{"formula": "BaYb2NiO5", "sg": "#71", "case": "(100) slab, film 3.7 angstroms in thickness", "xc": "optPBE-vdW", "remark": "4f levels left out", "ionisation energy [eV]": 3.88}
{"formula": "Rh5Ge2Si", "sg": "#55", "case": "(100) slab, film 10.7 angstroms in thickness", "xc": "HISS", "electronic density of states near the Fermi level (within about 0.2 eV) [states/eV per atom]": 0.397}